{"compound": "SiHSiH* → 2 SiH* on Mo(321)", "method": "rev-vdW-DF2", "remark": "this method missed its lab check", "E_TS − E_IS, with the adsorbed reactant as initial state [eV]": 0.44}